{"formula": "amorphous InGaZnO4", "case": "O atom (bonded to 2 In and 1 Ga; 3.23 Å from the defect) at an O vacancy holding two H (charge 0; as two H on metals; the missing O was bonded to 2 In and 1 Zn; nearest metals In at 2.0 Å, In at 2.4 Å, Zn at 3.2 Å, Ga at 3.3 Å and Ga at 3.6 Å)", "xc": "r2SCAN", "remark": "not checked against measurements; a learned potential made the glass; with the core hole its sign may differ", "initial-state oxygen 1s core-electron binding energy minus its mean value in the film without defects [eV]": -0.52, "initial-state O 1s core-level binding energy shift relative to the same atom in the defect-free structure [eV]": -0.02}